Simulation summary

| crystal | system | theory | remark | result |
|---|---|---|---|---|
| loss of one Cl atom from adsorbed RhCl(CO)2 to the Rh(100) surface, leaving Rh(CO)2* and Cl* | - | harmonic transition-state theory on r²SCAN+rVV10//rev-vdW-DF2 | the same calculation in rev-vdW-DF2 missed its lab check on barriers; it probably has a faster way to split | lg(k_fwd/s⁻¹) at 200 °C 11.8; lg(k_fwd/s⁻¹) at 300 °C 11.9; lg(k_fwd/s⁻¹) at 400 °C 12.0; lg(k_rev/s⁻¹) at 300 °C, site-normalised, unit coverages 6.9; log10 of the reactive sticking coefficient at 300 °C 0.0 |
| the reaction HCOOH* → COOH* + H* on Ru(10-15) precovered with 8.9 O per nm² | 1.35 nm² cell | harmonic transition-state theory on RPBE//rev-vdW-DF2 | the layer rearranges into a higher form than its reference, and a lower one may exist; the search may have missed a lower arrangement of the layer | lg(k_fwd/s⁻¹) at 200 °C 2.4; lg(k_fwd/s⁻¹) at 300 °C 4.1; lg(k_fwd/s⁻¹) at 400 °C 5.4; lg(k_rev/s⁻¹) at 300 °C, site-normalised, unit coverages 9.2 |
| the reaction Ni(dmap)2* → Ni(CH3N(CH3)CH2C(CH3)O)(dmap)* + H* on Al/Ni-terminated NiAl(110) precovered with 21.9 Ni per nm² | 1.64 nm² cell, dmap: 1-dimethylamino-2-propoxide | harmonic transition-state theory on r²SCAN+rVV10//rev-vdW-DF2 | the same calculation in rev-vdW-DF2 missed its lab check on clean surfaces' barriers; may include the slab's own magnetism; may be too fast, as any rise to the separated fragments isn't counted | lg(k_fwd/s⁻¹) at 200 °C 3.9; lg(k_fwd/s⁻¹) at 300 °C 5.6; lg(k_fwd/s⁻¹) at 400 °C 6.8; log10 of the reactive sticking coefficient at 300 °C 0.0 |
| CH3OH* → CH3O* + H* over Mo(110) carrying 1.1 PhMe/nm² | 1.75 nm² cell | harmonic transition-state theory on optB88-vdW//rev-vdW-DF2 | the same calculation in rev-vdW-DF2 missed its lab check on clean surfaces' barriers | lg(k_fwd/s⁻¹) at 200 °C 11.3; lg(k_fwd/s⁻¹) at 300 °C 11.5; lg(k_fwd/s⁻¹) at 400 °C 11.7; lg(k_rev/s⁻¹) at 300 °C, site-normalised, unit coverages -2.6 |
| conversion of adsorbed CHCHCHCC and adsorbed oxygen into adsorbed CCHCHCC and adsorbed OH on Ir(100) | - | harmonic transition-state theory on optB88-vdW//rev-vdW-DF2 | the same calculation in rev-vdW-DF2 missed its lab check on barriers; a lower minimum lies just before the saddle | log10 of the forward reaction rate per site in s⁻¹ at unit coverages and 200 °C 7.9; log10 of the forward reaction rate per site in s⁻¹ at unit coverages and 300 °C 8.7; log10 of the forward reaction rate per site in s⁻¹ at unit coverages and 400 °C 9.4 |
| the reaction Ni(PF3)4* → Ni(PF3)3* + PF3* on Ni/Si-terminated NiSi(111) precovered with 2.6 H per nm² | 1.54 nm² cell | harmonic transition-state theory on rev-vdW-DF2 | this method missed its lab check on clean surfaces' barriers; may be too fast, as any rise to the separated fragments isn't counted | lg(k_fwd/s⁻¹) at 200 °C 1.2; lg(k_fwd/s⁻¹) at 300 °C 3.4; lg(k_fwd/s⁻¹) at 400 °C 5.0; log10 of the reactive uptake coefficient at 300 °C, excluding site blocking by the layer -9.5 |
| the reaction Hf(NH2)I* → HfI* + NH2* on Hf/N-terminated HfN(100) | - | harmonic transition-state theory on RPBE//rev-vdW-DF2 | - | lg(k_fwd/s⁻¹) at 200 °C -3.9; lg(k_fwd/s⁻¹) at 300 °C -1.0; lg(k_fwd/s⁻¹) at 400 °C 1.1; lg(k_rev/s⁻¹) at 300 °C, site-normalised, unit coverages 11.0 |
| the reaction SiH3Cl* → SiH2Cl* + H* on Si-terminated PtSi(011) (axes b < a < c) precovered with 6.3 Cl per nm² | 1.58 nm² cell | harmonic transition-state theory on rev-vdW-DF2 | this method missed its lab check on clean surfaces' barriers | lg(k_fwd/s⁻¹) at 200 °C 4.1; lg(k_fwd/s⁻¹) at 300 °C 5.3; lg(k_fwd/s⁻¹) at 400 °C 6.2; log10 of the reactive uptake coefficient at 300 °C, excluding site blocking by the layer -8.3 |
| SiH2I2(ads) → SiHI2(ads) + H(ads) on Si-terminated NiSi2(111), CH2CHCH2-precovered at 5.2 nm⁻² | 1.15 nm² cell | harmonic transition-state theory on r²SCAN+rVV10//rev-vdW-DF2 | the same calculation in rev-vdW-DF2 missed its lab check on clean surfaces' barriers; the surface itself rearranges; the layer has a lower arrangement that the search missed; the search may have missed a lower arrangement of the layer; the barrier may be too low, as DFT didn't follow the whole path | lg(k_fwd/s⁻¹) at 200 °C 1.1; lg(k_fwd/s⁻¹) at 300 °C 3.2; lg(k_fwd/s⁻¹) at 400 °C 4.6 |
| the reaction Al(N(CH3)2)3* + ZrF4* → Al(N(CH3)2)3F* + ZrF3* on Al-terminated D023-ZrAl3(110) | - | harmonic transition-state theory on RPBE//rev-vdW-DF2 | - | log10 of the forward reaction rate per site in s⁻¹ at unit coverages and 200 °C -1.6; log10 of the forward reaction rate per site in s⁻¹ at unit coverages and 300 °C 1.1; log10 of the forward reaction rate per site in s⁻¹ at unit coverages and 400 °C 3.0; lg(k_rev/s⁻¹) at 300 °C, site-normalised, unit coverages 9.5 |
| elementary step CHCCH* → CHCC* + H* at the Al/Ru-terminated (110) surface of RuAl | - | harmonic transition-state theory on r²SCAN+rVV10//rev-vdW-DF2 | the same calculation in rev-vdW-DF2 missed its lab check on barriers; the slab's lower magnetic state isn't used | lg(k_fwd/s⁻¹) at 200 °C 8.5; lg(k_fwd/s⁻¹) at 300 °C 9.4; lg(k_fwd/s⁻¹) at 400 °C 10.0; lg(k_rev/s⁻¹) at 300 °C, site-normalised, unit coverages 4.8 |
| loss of one H atom from adsorbed CH3NNH to the Pt(111) surface, leaving CH3NN* and H* | - | harmonic transition-state theory on r²SCAN+rVV10//rev-vdW-DF2 | the same calculation in rev-vdW-DF2 missed its lab check on barriers | lg(k_fwd/s⁻¹) at 200 °C 7.4; lg(k_fwd/s⁻¹) at 300 °C 8.3; lg(k_fwd/s⁻¹) at 400 °C 8.9; lg(k_rev/s⁻¹) at 300 °C, site-normalised, unit coverages 3.7; log10 of the reactive sticking coefficient at 300 °C 0.0 |
| the reaction H2* → 2 H* on Si-terminated CoSi2(111) precovered with 10.8 H per nm² | 1.12 nm² cell | harmonic transition-state theory on r²SCAN+rVV10//rev-vdW-DF2 | the same calculation in rev-vdW-DF2 missed its lab check on clean surfaces' barriers | lg(k_fwd/s⁻¹) at 200 °C 1.9; lg(k_fwd/s⁻¹) at 300 °C 3.2; lg(k_fwd/s⁻¹) at 400 °C 4.2; lg(k_rev/s⁻¹) at 300 °C, site-normalised, unit coverages 1.2; log10 of the reactive uptake coefficient at 300 °C, excluding site blocking by the layer -8.6 |
| reaction SiH4* + I* → SiH3* + HI* on Mo/Si-terminated tetragonal MoSi2(110) | - | harmonic transition-state theory on rev-vdW-DF2 | this method missed its lab check on barriers | log10 of the forward reaction rate per site in s⁻¹ at unit coverages and 200 °C -4.2; log10 of the forward reaction rate per site in s⁻¹ at unit coverages and 300 °C -1.2; log10 of the forward reaction rate per site in s⁻¹ at unit coverages and 400 °C 0.8; lg(k_rev/s⁻¹) at 300 °C, site-normalised, unit coverages 9.1 |
| Al(C2H5)3* → Al(C2H5)2* + C2H5* over CoAl(110) terminated by Al and Co, C2H5 precoverage 4.4 nm⁻² | 0.91 nm² cell | harmonic transition-state theory on rev-vdW-DF2 | this method missed its lab check on clean surfaces' barriers; an adsorbed state may be short-lived; it may split as it lands; the layer rearranges into a higher form than its reference, and a lower one may exist; getting through the layer probably has a higher barrier; may be too fast, as any rise to the separated fragments isn't counted | lg(k_fwd/s⁻¹) at 200 °C 3.9; lg(k_fwd/s⁻¹) at 300 °C 5.0; lg(k_fwd/s⁻¹) at 400 °C 5.7 |
| reaction Cu(hfac)2* → Cu(CF3C(O)CC(CF3)O)(hfac)* + H* on Al-terminated θ-CuAl2(001) precovered with 2.7 C2H5 per nm² | 1.83 nm² cell, hfac: hexafluoroacetylacetonate | harmonic transition-state theory on rev-vdW-DF2 | this method missed its lab check on clean surfaces' barriers; the surface itself rearranges; it may split as it lands; a lower path, on which other bonds change too, may exist; may be too fast, as any rise to the separated fragments isn't counted; further bonds break past the saddle | lg(k_fwd/s⁻¹) at 200 °C -15.0; lg(k_fwd/s⁻¹) at 300 °C -10.1; lg(k_fwd/s⁻¹) at 400 °C -6.6 |
| reaction HfCpCl3* + SiH3* → HfCpCl2* + SiH3Cl* on Si-terminated HfSi(210) (axes b < c < a) | - | harmonic transition-state theory on r²SCAN+rVV10//rev-vdW-DF2 | the same calculation in rev-vdW-DF2 missed its lab check on barriers | log10 of the forward reaction rate per site in s⁻¹ at unit coverages and 200 °C 3.7; log10 of the forward reaction rate per site in s⁻¹ at unit coverages and 300 °C 5.3; log10 of the forward reaction rate per site in s⁻¹ at unit coverages and 400 °C 6.4; lg(k_rev/s⁻¹) at 300 °C, site-normalised, unit coverages 5.7 |
| the reaction CH2NH2* → CH2NH* + H* on Al-terminated Ni2Al3(10-11) | - | harmonic transition-state theory on RPBE//rev-vdW-DF2 | - | lg(k_fwd/s⁻¹) at 200 °C 3.4; lg(k_fwd/s⁻¹) at 300 °C 5.1; lg(k_fwd/s⁻¹) at 400 °C 6.4; lg(k_rev/s⁻¹) at 300 °C, site-normalised, unit coverages 1.3 |
| reaction Cu(P(CH3)3)(acac)* → Cu(acac)* + P(CH3)3* on Al/Cu-terminated η2-CuAl(001) (axes b < c < a) | acac: acetylacetonate | harmonic transition-state theory on RPBE//rev-vdW-DF2 | - | lg(k_fwd/s⁻¹) at 200 °C 3.6; lg(k_fwd/s⁻¹) at 300 °C 5.1; lg(k_fwd/s⁻¹) at 400 °C 6.2; lg(k_rev/s⁻¹) at 300 °C, site-normalised, unit coverages 5.2; log10 of the reactive sticking coefficient at 300 °C -2.3 |
| C54-TiSi2(111) surface step TiF4(a) → TiF3(a) + F(a) (Si-terminated, 8.8 CH3/nm² preadsorbed) | 1.36 nm² cell | harmonic transition-state theory on rev-vdW-DF2 | this method missed its lab check on clean surfaces' barriers; the surface itself rearranges; the layer rearranges into a higher form than its reference, and a lower one may exist; may include a further rebuilding of the surface; DFT didn't follow the whole path; may be too fast, as any rise to the separated fragments isn't counted | lg(k_fwd/s⁻¹) at 200 °C -3.7; lg(k_fwd/s⁻¹) at 300 °C -1.3; lg(k_fwd/s⁻¹) at 400 °C 0.5; log10 of the reactive uptake coefficient at 300 °C, excluding site blocking by the layer -13.9 |
| the reaction Nb(CH3)3Cl2* → Nb(CH3)3Cl* + Cl* on Si-terminated NbSi2(10-12) precovered with 6.5 CH3 per nm² | 1.53 nm² cell | harmonic transition-state theory on optB88-vdW//rev-vdW-DF2 | the same calculation in rev-vdW-DF2 missed its lab check on clean surfaces' barriers; the surface itself rearranges; the barrier may be far too high, as the path may not begin at the reactant's lowest pose; the layer rearranges into a higher form than its reference, and a lower one may exist; may include a further rebuilding of the surface; no saddle was found on the path; may be too fast, as any rise to the separated fragments isn't counted | lg(k_fwd/s⁻¹) at 200 °C -12.7; lg(k_fwd/s⁻¹) at 300 °C -8.8; lg(k_fwd/s⁻¹) at 400 °C -6.1 |
| reaction Al(C2H5)3* → Al(C2H5)2* + C2H5* on Al-terminated Al3Ti(110) precovered with 2.9 N(CH3)2 per nm² | 1.4 nm² cell | harmonic transition-state theory on optB88-vdW//rev-vdW-DF2 | the same calculation in rev-vdW-DF2 missed its lab check on clean surfaces' barriers; it may split as it lands; may be too fast, as any rise to the separated fragments isn't counted | lg(k_fwd/s⁻¹) at 200 °C 5.9; lg(k_fwd/s⁻¹) at 300 °C 6.8; lg(k_fwd/s⁻¹) at 400 °C 7.4 |